DFT results

| Formula | Symmetry | Case | Theory | Result | expt. |
|---|---|---|---|---|---|
| zinc-blende FeN | F-43m | +1.5% biaxial strain in the (001) plane | PBE | mass per unit volume 6.060 g/cm³; mean NN distance 1.839 Å; shortest Fe–X distance (X in the first shell) 1.839 Å; longest Fe–X distance (X = first-shell neighbor) 1.839 Å; ε$_{⊥}$ (normal to the (001) plane) -2.052 % | - |
| A-type Lu2O3 | P-3m1 | - | PBEsol | mass per unit volume 10.57 g/cm³; length of lattice vector a 3.555 Å | Lu2O3 (cubic, Ia-3): density 9.41 g/cm³ (298 K) |
| CuGaTe$_{2}$ | I4$_{1}$/amd | - | PBEsol | mass per unit volume 7.374 g/cm³; mean NN distance 2.714 Å; length of lattice vector a 5.603 Å; c-axis lattice parameter 11.15 Å; minimum Cu–neighbor distance d$_{min}$ 2.685 Å | CuGaTe2 (chalcopyrite, I-42d): density 5.87 g/cm³ |
| YbNbO$_{4}$ | Cmmm | - | PBE | mass per unit volume 7.017 g/cm³; mean NN distance 2.026 Å; length of lattice vector a 6.865 Å; b lattice parameter 7.074 Å; c-axis lattice parameter 3.215 Å; average distance from the Yb site to its 6 nearest neighbors 2.209 Å | - |